First-principles data

crystal	space group	system	method	remark	specific surface energy [J/m²]
AlPd	No. 198	(2 1 0) surface plane, outer planes as cut: AlPd/Pd/Al/Al at depths of 0.0/0.2/0.3/0.4 Å	RPBE//rev-vdW-DF2	not checked against measurements	1.32